Calculated properties

| crystal | system | functional | remark | nonlocal dispersion term of the adsorption energy [eV] |
|---|---|---|---|---|
| ZrCp(NMe2)3 adsorbed on fluorinated rutile SnO2(110), with 4.7 terminal F and 4.7 bridging F per nm² | coverage 0.78 per nm², intact | r2SCAN+rVV10 | the gap nearly closes, so it's sensitive to the cell and method; a lower structure may have been missed; at best metastable, as a reacted form is lower in r2SCAN+rVV10 | -0.81 |